Simulation summary

Crystal; Case; Functional; Remark; Result
zincite (zinc monoxide); sodium dopant on a zinc site (Na_Zn), defect charge of -1; r²SCAN; -; "4-atom average of the O net atomic charge (Bader) at 2.2 Å from the defect center -1.29 e; 8-atom average of the Zn net atomic charge (Bader) at 3.2 Å from the defect center 1.27 e; Bader effective charge of an individual O atom at a distance of 3.2 Å from the defect center -1.28 e; 4-atom average of the Zn net atomic charge (Bader) at 3.3 Å from the defect center 1.27 e"
the reaction Sc(MeCp)3(g) + 3 AlH3(N(CH3)3)(g) → Al3Sc(s) + 3 cyclo[C(CH2)CHCHCHCH](g) + 3 N(CH3)3(g) + 6 H2(g); -; ωB97M(2) with measured sublimation enthalpies and rev-vdW-DF2's formation energy of the solid; the same calculation in ωB97M-V missed its lab check; enthalpy of reaction at 298 K 5.98 eV
amorphous In2O3; "O atom (bonded to 4 In; 3.58 Å from the defect) at interstitial H (charge -1; as a hydroxyl; nearest metals In at 2.7 Å, In at 2.9 Å, In at 2.9 Å, In at 3.0 Å and In at 3.2 Å)"; HSE06 on r²SCAN geometries; "such values missed their lab check; a learned potential made the glass; the structure isn't a minimum in HSE06; it may ionize in a larger cell; metals trap two of the electrons, and in HSE06 such forms are almost never as stable as charge +1; includes a lasting rearrangement of the glass"; oxygen-17 quadrupolar coupling C_Q 2.99 MHz
one H2 molecule on free-standing monolayer h-BN with a triangular nine-atom hole (six B and three N) whose 9 rim atoms each carry one H; -; r²SCAN+rVV10; r2SCAN+rVV10 missed its lab check on the few such cases measured; adsorption energy at the physisorption minimum (negative for binding) -0.073 eV
α-quartz silicon(IV) oxide; scandium dopant on a silicon site (Sc_Si), total magnetic moment 1 μB for q = 0 and 0 μB for q = -1; r²SCAN; such barriers missed their lab check, and real ones can be far lower; Marcus barrier height for hole trapping at the defect with charge -1 0.03 eV
gas-phase dissociative electron attachment e⁻ + Ga(NHMe) → Ga⁻ + NHMe; -; r²SCAN-D4//ωB97X-D3(BJ); "not checked against measurements; an atom's spin-orbit lowering may be too small"; thermochemical threshold at 0 K 2.79 eV
gas-phase reaction Ta(NtBu)H(NEtMe)2 → Ta(NtBu)(NEtMe) + HNEtMe; -; r²SCAN-D4//PBE0-D3(BJ); not checked against measurements; enthalpy change of the reaction at 298 K 343.3 kJ mol⁻¹
Si(100)-(2×1), with one Cl on each dimer atom; "etch step (*Si)SiCl3 → *SiCl + SiCl2(g) (SiCl2 leaving; once the site has reacted with 2 Cl2), 1.18 nm² cell"; ωB97M-V//r²SCAN+rVV10; "r2SCAN+rVV10 missed its lab check on barriers; includes the strain of a crowded layer"; "reaction barrier 0.94 eV; reverse activation energy from the adsorbed products 0.36 eV; maximum energy climb along the path through desorption, from any state to a later one 0.94 eV"